DFT results

CuBeSi3 [P3m1, trigonal], gap: HSE06, wavelength: 365, period: 100, width: 30, height: 150 / Meep, on r2SCAN / WGP ER (λ = 365 nm) 37.8 dB / wire grid polarizer transmission (365 nm) 53 %
WMo3Re4 [Pm] / r²SCAN / bulk elastic modulus 326 GPa
Sc3Al5O12 [R3, rhombohedral] / HSE / calculated minimum direct energy gap 7.04 eV / density 4.04 g/cm3 / formation energy with respect to competing phases 68 meV per atom
Ac2CuSbTe2Se3 [Pnma, orthorhombic] / r²SCAN / density 7.23 g/cm3 / formation energy with respect to competing phases 71 meV per atom / cohesive energy 4.14 eV/atom